First-principles data

| Compound | Space group | Theory | Shortest Bi nearest-neighbor distance [Å] |
|---|---|---|---|
| AgBiO2 | #12 | r²SCAN | 2.134 |